Compound; Space group; Case; Functional; Remark; Result
CsBrCl2; P63/mmc; +3% biaxial strain in the (0001) plane; vdW-DF; -; calculated band gap 2.23 eV
FePdB2; Imma; -; MACE-MPA-0 (machine-learned potential); -; "shear modulus (Hill average) 54.39 GPa; Young's modulus (Hill average) 149.6 GPa; Poisson's ratio (Hill average) 0.375; longitudinal speed of sound in a polycrystal 5.721 km/s; transverse speed of sound in a polycrystal 2.561 km/s; elastic Debye temperature 410.4 K"
CuLa2Ni; Fm-3m; -; GGA-PBEsol; -; volume 22.1 Å³ per atom
Ca3GeO5; P-43m; -1.5% biaxial strain in the (001) plane, other dimensions held; HSEsol; -; calculated smallest direct gap 4.133 eV
CdHg2MgSe4; P-1; +1.2% biaxial strain in the (010) plane; r²SCAN; -; volume 27.3 Å³ per atom
Cd2Co2La4Zn; Pm; +3% biaxial strain in the (001) plane, other dimensions held; MACE-MPA-0 (machine-learned potential); -; "energy relative to the unstrained cell 14.95 meV/atom; mean in-plane stress, positive in tension 2.916 GPa"
In5LuRh; P4/mmm; -; r²SCAN; -; density of states within about 0.2 eV of the Fermi level 0.295 states/eV per atom
CGaTa2; R-3m; -; GGA-PBEsol; -; elastic Debye temperature 325.4 K
Ag4Ni7; C2/m; -; EAM (force field); without LO-TO splitting; top optical phonon 261 cm⁻¹
Al4AsBi5Ga2; P3m1; +2% biaxial strain in the (11-20) plane, other dimensions held; vdW-DF2; -; calculated band gap 0.00 eV
Cu3Ni4; I4/mmm; -1.5% biaxial strain in the (001) plane; EAM (force field); -; "energy relative to the unstrained cell 2.850 meV/atom; mean in-plane stress, positive in tension -2.796 GPa"
S2SeTe2Zn5; C2/m; -; r²SCAN; -; mean distance from the Zn site to its 6 nearest neighbours 2.730 Å
Mg4NiSc5; P4/mmm; +1% uniaxial strain along [001]; HSE; -; volume 22.0 Å³ per atom
InMgSb; R3m; -; SOGGA; -; volume 26.5 Å³ per atom
Cu4MnPd3; Immm; -; MACE-MPA-0 (machine-learned potential); -; bulk modulus 137 GPa
Au3V; Pm-3m; on the lattice of VRh3; vdW-DF-C09; -; "density of states within about 0.2 eV of the Fermi level 0.795 states/eV per atom; mean Fermi velocity 2.763 10⁵ m/s; spin polarisation near the Fermi level 24.78 %; shear modulus (Hill average) 47.30 GPa; Young's modulus (Hill average) 137.3 GPa; elastic constant C11 480.9 GPa"
C8H8O2Te2; P-1; -0.5% biaxial strain in the (001) plane; r²SCAN+D3(BJ)-ATM; -; calculated smallest direct gap 0.599 eV
CaHfN2O8; P-3; -; r²SCAN; -; "shear modulus (Hill average) 41.01 GPa; Young's modulus (Hill average) 102.6 GPa; elastic constant C11 130.7 GPa; elastic constant C12 27.92 GPa; elastic constant C13 46.63 GPa"
ClInS; R3m; -; M06-HF; -; calculated band gap 8.34 eV
CuGa3Nd; I4mm; -; r²SCAN; -; energy of formation -0.58 eV per atom
SiO2; Cc; +3% shear strain between [010] and [001]; Tersoff (force field); -; "energy relative to the unstrained cell 1.143 meV/atom; shear stress 0.766 GPa"
Ge2Ni2U; I4/mmm; +1% biaxial strain in the (100) plane; SCAN+rVV10; -; "density of states within about 0.4 eV of the Fermi level 1.627 states/eV per atom; largest spin moment on one atom 2.223 μB"
SnH2F2; C2/c; -; RPA@r²SCAN; -; energy of formation -1.17 eV per atom
C4MoTi2Zr2; Cm; -3% biaxial strain in the (001) plane; r²SCAN; -; "longest distance from C to its first shell of neighbours 2.347 Å; strain normal to the (001) plane 1.537 %"
Cd3Zn5S4Se4; P3m1; -; DD-PBE0; -; calculated smallest direct gap 1.860 eV
O11Sb4Ta2; P-1; -; HSE12s; -; calculated smallest direct gap 3.819 eV
Br6NiSr; R-3; -; GGA-PBEsol; -; volume 27.7 Å³ per atom
RhPtNiGa; F-43m; -; GGA-PBEsol; without LO-TO splitting; top optical phonon 216 cm⁻¹
2H-BaNiO3; P6_3/mmc; +2% biaxial strain in the (11-20) plane; r²SCAN; -; "hole mass (harmonic mean over directions) 2.033 m_e; energy relative to the unstrained cell 6.665 meV/atom; mean in-plane stress, positive in tension 4.213 GPa"
BiLu2Sb; R-3m; -; rSCAN; -; density of states within about 0.2 eV of the Fermi level 0.124 states/eV per atom
Fe2Ni9Pb; P4/mmm; -; r²SCAN; -; "elastic constant C13 147.4 GPa; elastic constant C33 256.6 GPa; elastic constant C44 104.7 GPa; largest spin moment on one atom 3.247 μB; Poisson's ratio (Hill average) 0.301; longitudinal speed of sound in a polycrystal 5.506 km/s"
TiWMn4; P-3m1; -; HSE; -; density of states within about 0.4 eV of the Fermi level 0.821 states/eV per atom